Computed values

Formula, System, Functional, Remark, Result
gas-phase oxidative addition Rh(EtCp) + H2 → RhH2(EtCp), -, PW6B95-D3(BJ) on a saddle from the learned potential OrbMol-v2, not checked against measurements; DFT didn't confirm this saddle, "transition-state electronic energy relative to the separated reactants (triplet path, step 1 of 2) -5.3 kJ/mol"
the gas-phase addition WO2Cl2 + BCl3 → WO(BCl2O)Cl3, -, PBE0-D3(BJ) on a saddle from the learned potential OrbMol-v2, not checked against measurements; DFT didn't confirm this saddle, saddle-point electronic energy on the singlet PES relative to the reactant asymptote -6.2 kJ/mol
gas-phase reaction between RuOF4 and atomic H yielding RuOF3 and HF by abstraction, -, r²SCAN-D4 on a saddle from the learned potential OrbMol-v2, not checked against measurements; DFT didn't confirm this saddle, relative electronic energy of the doublet TS (separated reactants = 0) 9.1 kJ/mol
the gas-phase abstraction PtF6 + SiH3 → PtF5 + SiH3F, -, PBE0-D3(BJ) on a saddle from the learned potential OrbMol-v2, not checked against measurements; DFT didn't confirm this saddle; strong spin-orbit coupling is left out, relative electronic energy of the doublet TS (separated reactants = 0) -428.3 kJ/mol
addition reaction WO2Cl2 + NH3 → W(NH2O)(OH)Cl2 in the gas phase, -, PW6B95-D3(BJ) on a saddle from the learned potential OrbMol-v2, not checked against measurements; DFT didn't confirm this saddle; strong spin-orbit coupling is left out, electronic energy of the transition structure in step 1 of the 2-step singlet mechanism referenced to the isolated reactants 384.8 kJ/mol
gas-phase oxidative addition CoCp(CO) + CH4 → CoH(CH3)Cp(CO), -, PBE0-D3(BJ) on a saddle from the learned potential OrbMol-v2, not checked against measurements; DFT didn't confirm this saddle, transition-state electronic energy relative to the separated reactants (triplet path) 176.8 kJ/mol
the gas-phase oxidative addition Ru(cymene) + H2 → RuH2(cymene), cymene: p-cymene, PBE0-D3(BJ) on a saddle from the learned potential OrbMol-v2, not checked against measurements; DFT didn't confirm this saddle, "transition-state electronic energy relative to the separated reactants (triplet path, step 1 of 2) -11.6 kJ/mol"
insertion channel of the gas-phase SiF2 + Al(CH3)2Cl reaction leading to Al(SiClF2)(CH3)2, -, ωB97M-V on a saddle from the learned potential OrbMol-v2, not checked against measurements; DFT didn't confirm this saddle, electronic energy of the transition structure in step 2 of the 2-step singlet mechanism referenced to the isolated reactants -49.0 kJ/mol
oxidative addition CuI(g) + SiH2Cl2(g) → CuH(SiHCl2)I(g), -, PW6B95-D3(BJ) on a saddle from the learned potential OrbMol-v2, not checked against measurements; DFT didn't confirm this saddle, transition-state electronic energy relative to the separated reactants (triplet path) 248.0 kJ/mol
silyl-transfer reaction In(CH3)3 + Si2H6 → In(SiH3)(CH3)2 + SiH3CH3 in the gas phase, -, PBE0-D3(BJ) on a saddle from the learned potential OrbMol-v2, not checked against measurements; DFT didn't confirm this saddle, saddle-point electronic energy on the singlet PES relative to the reactant asymptote 124.1 kJ/mol
insertion channel of the gas-phase SiH2 + MoO2I2 reaction leading to MoO2(SiH2I)I, -, PW6B95-D3(BJ) on a saddle from the learned potential OrbMol-v2, not checked against measurements; DFT didn't confirm this saddle, electronic energy of the transition structure in step 2 of the 2-step singlet mechanism referenced to the isolated reactants -193.1 kJ/mol
gas-phase oxygen transfer RhCp + N2O → RhOCp + N2, -, PBE0-D3(BJ) on a saddle from the learned potential OrbMol-v2, not checked against measurements; DFT didn't confirm this saddle, saddle-point electronic energy on the singlet PES relative to the reactant asymptote -13.2 kJ/mol
the gas-phase oxidative addition CuCp + H2 → CuH2Cp, -, PBE0-D3(BJ) on a saddle from the learned potential OrbMol-v2, not checked against measurements; DFT didn't confirm this saddle, transition-state electronic energy relative to the separated reactants (triplet path) 246.0 kJ/mol
silyl-transfer reaction TaBr5 + Si2H6 → Ta(SiH3)Br4 + SiH3Br in the gas phase, -, PBE0-D3(BJ) on a saddle from the learned potential OrbMol-v2, not checked against measurements; DFT didn't confirm this saddle, saddle-point electronic energy on the singlet PES relative to the reactant asymptote 106.2 kJ/mol
silyl-transfer reaction IrCl(CO)3 + Si2H6 → Ir(SiH3)(CO)3 + SiH3Cl in the gas phase, -, PW6B95-D3(BJ) on a saddle from the learned potential OrbMol-v2, not checked against measurements; DFT didn't confirm this saddle, saddle-point electronic energy on the singlet PES relative to the reactant asymptote 44.8 kJ/mol
gas-phase abstraction Ir(MeCp)(chd) + Cl → Ir(cyclo[C(CH2)CHCHCHCH])(chd) + HCl, "chd: 1,3-cyclohexadiene", PW6B95-D3(BJ) on a saddle from the learned potential OrbMol-v2, not checked against measurements; DFT didn't confirm this saddle, relative electronic energy of the doublet TS (separated reactants = 0) -53.6 kJ/mol